pristine (001) facet of C54-type TiSi2, reacted Ti(NEtMe)4 (split into C9H24N3Ti (on Si and Ti) and C3H8N (on Ti)), adsorption density 0.64 nm⁻² by r2SCAN on r2SCAN+rVV10 geometries (remark: the thin slab distorts; the surface is metastable, as it has a lower form; other products may be lower) -> Φ (with adsorbate) 3.21 eV
amorphous gallium-zinc oxide (1:1 Ga:Zn), Zn atom (bonded to 4 O; 3.68 Å from the defect) at interstitial H (charge -1; as H on metal; nearest metals Ga at 1.5 Å, Zn at 2.1 Å, Ga at 2.7 Å, Zn at 2.9 Å and Ga at 3.1 Å) by HSE06 on r2SCAN geometries (remark: such values missed their lab check; a learned potential made the glass; usually not the lowest form at this charge; includes a lasting rearrangement of the glass) -> zinc-67 quadrupolar coupling C_Q -19.8 MHz
gas-phase dissociative ionization e⁻ + Si(NMe2)2(OiPr) → Si(NMe2)(OiPr) + NMe2⁺ (rearranged) + 2 e⁻ by B2GP-PLYP-D3(BJ)//ωB97X-D3(BJ) (remark: not checked against measurements) -> thermochemical reaction threshold ΔE(0 K) 7.63 eV
amorphous gallium-zinc oxide (1:5 Ga:Zn), Zn atom (with a share of the trapped electrons; neighbours O at 1.99, 2.05 and 2.10 Å; nearest metal Zn at 2.61 Å; 1.9 Å from the defect) at an O vacancy holding one H (charge -1; as H on metal; the missing O was bonded to 4 Zn; nearest metals Zn at 1.9 Å, Zn at 2.0 Å, Zn at 2.1 Å, Zn at 2.2 Å and Zn at 3.4 Å) by HSE06 ΔSCF on r2SCAN geometries (remark: not checked against measurements; a learned potential made the glass; it may ionize in a larger cell; metals trap two of the electrons, and in HSE06 such forms are almost never as stable as charge +1; without the cell's charged background, about 0.2 eV higher per unit of positive charge) -> XPS chemical shift ΔEb of the Zn 2p level relative to its mean in the defect-free film -0.47 eV
a Ga vacancy with added H near the interface of amorphous HfO2 on amorphous InGa3Zn2O8, 3.0 Å into the amorphous InGa3Zn2O8 from interface 1 by HISS (remark: one site in one model; the defect moves or rebonds away from this site; includes a wider rearrangement of the stack; the passivant doesn't stay bonded at the defect; an unsure charge correction; not checked against measurements) -> Eb(H) at EF = EV of a-InGa3Zn2O8 (vs. free H atom, Eb > 0 means bound) 6.55 eV
amorphous indium-zinc oxide (1:3 In:Zn), O atom (of a hydroxyl; neighbours Zn at 2.05 Å (which has 4 O), In at 2.23 Å (6 O), In at 2.27 Å (4 O); H at 0.974 Å; 0.97 Å from the defect) at interstitial H (charge -1; as a hydroxyl; nearest metals In at 2.6 Å, Zn at 2.7 Å, In at 2.7 Å, Zn at 2.9 Å and Zn at 2.9 Å) by HSE06 on r2SCAN geometries (remark: such values missed their lab check; a learned potential made the glass; it may ionize in a larger cell; metals trap two of the electrons, and in HSE06 such forms are almost never as stable as charge +1; includes a lasting rearrangement of the glass) -> ¹⁷O C_Q -5.85 MHz, asymmetry parameter η of the electric field gradient tensor 0.23
gaseous Hf(vinyl)(OMe)3, name: trimethoxo(vinyl)hafnium by binary-encounter-Bethe (BEB) theory on G0W0 levels//ωB97X-D3(BJ) (remark: not checked against measurements) -> maximum total electron-impact ionization cross section 24.9 Å², electron energy E_max at peak ionization cross section 78 eV
polar Pca2₁ Hf0.5Zr0.5O2 with cation-site Al and anion-site H fractions of 6.25% and 3.12% respectively, fully relaxed (zero stress), one Hf15Zr15Al2O62H2 SQS realization, single ferroelectric domain, Voigt axes 1 ∥ long lattice vector and 3 ∥ P counted from fluorite by r2SCAN+rVV10 (remark: not checked against measurements) -> stiffness coefficient C44 86 GPa, stiffness coefficient C55 76 GPa, stiffness coefficient C66 114 GPa